With PET-MAD-S 1.6 (machine-learned potential), we obtain for PbCdHgZn3Se6 (Cm) a Debye temperature from elastic constants of 187.8 K.
As measured, BaCl2 (Pnma) has a formation enthalpy of -858.6 kJ/mol. With r2SCAN meta-GGA, we obtain for cubic BaCl$_{2}$ (Fm-3m, no. 225) a ΔE$_{f}$ of -2.94 eV per atom.
With DFT (PBE), we obtain for phosphorus at the selenium position (next to 2 Cd and 2 Hg) in Cd$_{3}$HgS$_{2}$Se$_{2}$ (Pmm2, no. 25) (site fraction 1/8) a unit-cell parameter a of 4.269 Å, a cell parameter along the b axis of 8.525 Å, a length of lattice vector c of 6.122 Å, an average nearest-neighbor distance at the 4-coordinate dopant site of 2.504 Å and a volume change per atom of -1.008 %.
With DFT-LDA, we obtain for the (010) surface of AgCuO2 (C2/m) (7.1 Å film) a WF of 5.49 eV.
With DFT (PBE), we obtain for nitrogen at the sulfur position (next to 3 Cd and 1 Zn) in Cd$_{3}$ZnSeS$_{3}$ (Pmm2, no. 25) (site fraction 1/12) a unit-cell parameter a of 4.114 Å, a cell parameter along the b axis of 8.168 Å, a length of lattice vector c of 5.852 Å, an average nearest-neighbor distance at the 4-coordinate dopant site of 2.138 Å and a volume change per atom of -2.965 %.
In experiments on undoped ZnTe (F-43m), the band gap is 2.26 eV (298 K). With HSE06@PBE, we obtain for the neutral tellurium self-interstitial in ZnTe (P6$_{3}$mc, no. 186) (36-site supercell) a calculated widest DOS gap near the Fermi level E$_{F}$ of 1.218 eV and a calculated E$_{LUMO}$ − E$_{HOMO}$ of 1.218 eV.
Calculations on indium at the zinc position (site 1 of 2) in 4H-ZnS (In doping level: 25%) with r2SCAN meta-GGA yield a unit-cell parameter a of 3.843 Å, a length of lattice vector c of 13.52 Å, an average nearest-neighbor distance at the 4-coordinate dopant site of 2.667 Å and a volume change per atom of 10.52 %.
With DFT (PBE), we obtain for Cd$_{5}$SSe$_{2}$Te$_{2}$ (R3m, no. 160) (remark: doubtful) a second-order elastic constant C$_{44}$ of 12.25 GPa, a Poisson's ratio ν$_{H}$ in the Hill approximation of 0.351, a v$_{L}$ (polycrystal) of 3.331 km/s, a v$_{t}$ (polycrystal) of 1.595 km/s and a Debye temperature from elastic constants of 168.9 K.
With PBE+D3(BJ), we obtain for a sheet of In3GaSe4 (Pm) (1 layer) (remark: doubtful) an electron affinity χ of 4.41 eV.
With DFT (PBE), we obtain for Pd6Bi3SbSe4 (Cm) a ΔE$_{f}$ of -0.36 eV per atom.
With DFT (PBEsol), we obtain for the (11-20) surface of AlVC$_{2}$ (R3m, no. 160) (t$_{film}$ = 8.1 Å) an electron affinity χ of 3.90 eV.
Calculations on Al$_{2}$CO (R3m, no. 160) with SevenNet-l3i5 (machine-learned potential) (remark: without LO-TO splitting) yield a top zone-centre optical mode of 772 cm^-1.